Computed values

- vacuum-separated ZrO₂ (110) slab containing 4 cation planes and constructed from the non-centrosymmetric orthorhombic structure (space group Pca2_1), polar c axis, bare surfaces: HSE06 on r²SCAN+rVV10 geometries (remark: not checked against measurements) γ_surf (mean of both faces) 1.5 J/m2, relative energy ΔE referenced to monoclinic P21/c bulk 905.4 meV per cation, energy of the parent bulk crystal relative to the bulk monoclinic (P21/c) phase 62.7 meV per cation, magnitude of the vacuum-level offset between the two faces 0.00 eV